Calculated properties

Within DFT-r2SCAN, the (010) face of Pb₂Cd₂S₃Te in Cm, No. 8 (10.2 Å thin film) (remark: doubtful: the cells may differ in a second way, such as a distortion that only some of them made, so their differences needn't come from the stated change) is found to have a surface energy per unit area of 0.34 J/m2. Within DFT-HSE06, the (110) face of CuIn₂Sn₂ in C2/c, No. 15 (11.2 Å thin film) (remark: doubtful: it includes the strain energy of another functional's geometry) is found to have a surface energy per unit area of 0.48 J/m2. The (11-20) surface of Mo4C3 in R3m (6.0 Å film) was studied in DFT-PBEsol, where its surface energy per unit area equals 2.90 J/m2. Within DFT-PBEsol, the (112̄0) face of Cs₃RbNa₂As₂ in P3m1, No. 156 (5.4 Å thin film) is found to have a surface energy per unit area of 0.19 J/m2. The (010) face of CuHgInTe₃ in Cm, No. 8 (6.7 Å thin film) was studied in PET-OMat-S (machine-learned potential), where its surface energy per unit area equals 0.23 J/m2. The (110) face of Fe₅Ir in P4/mmm, No. 123 (7.9 Å thin film) was studied in optB88-vdW (remark: doubtful: it includes the strain energy of another functional's geometry), where its surface energy per unit area equals 2.81 J/m2. The (101̄1) face of SrO in P6₃/mmc, No. 194 (14.9 Å thin film) was studied in rVV10 (remark: doubtful: it includes the strain energy of another functional's geometry), where its surface energy per unit area equals 1.17 J/m2. Within HSEsol, the (100) face of Y₂Ge₃N₄O₃ in P4̄2₁m, No. 113 (11.7 Å thin film) (remark: doubtful: it includes the strain energy of another functional's geometry) is found to have a surface energy per unit area of 1.90 J/m2. Within DFT-HSE06, the (010) face of SrSnS₂ in Cm, No. 8 (8.8 Å thin film) is found to have a surface energy per unit area of 0.25 J/m2. Within DFT-HSE06, the (110) surface of HfPt2Au in P4/mmm (12.2 Å film) (remark: doubtful: it includes the strain energy of another functional's geometry) is found to have a surface energy per unit area of 1.43 J/m2. The (0001) face of Ni₃Ge₂ in R3̄m, No. 166 (18.3 Å thin film) was studied in DFT-PBEsol, where its surface energy per unit area equals 1.55 J/m2. Within HISS, the (100) surface of NbNiAs in Pnma (9.4 Å film) (remark: doubtful: it includes the strain energy of another functional's geometry) is found to have a surface energy per unit area of 2.63 J/m2. The (100) face of Ag₂B₂SSe₃ in C2, No. 5 (13.5 Å thin film) was studied in vdW-DF-cx (remark: doubtful: it includes the strain energy of another functional's geometry), where its surface energy per unit area equals 0.74 J/m2. Within DFT-r2SCAN, the (001) surface of BiGaO3 in Pcca (9.9 Å film) is found to have a surface energy per unit area of 1.38 J/m2. The (100) surface of LaRuFeSi2 in I-4m2 (8.2 Å film) was studied in MACE-MPA-0 (machine-learned potential), where its surface energy per unit area equals 1.62 J/m2. The (110) face of La₅AgIn₄ in P4/mmm, No. 123 (5.2 Å thin film) was studied in BEEF-vdW (remark: doubtful: it includes the strain energy of another functional's geometry), where its surface energy per unit area equals 0.75 J/m2. Within sX-LDA, the (100) face of NaLiTe in P4/nmm, No. 129 (13.4 Å thin film) (remark: doubtful: it includes the strain energy of another functional's geometry) is found to have a surface energy per unit area of 0.44 J/m2. The (110) surface of HfZr3NbN5 in I4mm (6.8 Å film) was studied in DFT-r2SCAN (remark: doubtful: the cells may differ in a second way, such as a distortion that only some of them made, so their differences needn't come from the stated change), where its surface energy per unit area equals 1.56 J/m2. Within r²SCAN+SOC, the (001) face of Ti₃Rh in Cmcm, No. 63 (8.8 Å thin film) (remark: doubtful: it includes the strain energy of another functional's geometry) is found to have a surface energy per unit area of 2.19 J/m2. The (112̄0) face of V₃WAl₂C₂ in P3m1, No. 156 (7.3 Å thin film) was studied in r²SCAN+SOC (remark: doubtful: it includes the strain energy of another functional's geometry), where its surface energy per unit area equals 2.91 J/m2. The (100) surface of Zr4NbN4 in I4/m (3.5 Å film) was studied in DFT-HSE06 (remark: doubtful: it includes the strain energy of another functional's geometry), where its surface energy per unit area equals 2.25 J/m2. The (010) face of Ge₅S₂SeTe₂ in Cm, No. 8 (5.9 Å thin film) was studied in DFT-PBEsol, where its surface energy per unit area equals 0.38 J/m2. The (100) surface of Ag3PSe4 in Pmn21 (7.8 Å film) was studied in rVV10 (remark: doubtful: it includes the strain energy of another functional's geometry), where its surface energy per unit area equals 0.40 J/m2. Within MACE-MPA-0 (machine-learned potential), the (100) face of CsAgS₃ in C2/c, No. 15 (11.2 Å thin film) is found to have a surface energy per unit area of 0.29 J/m2.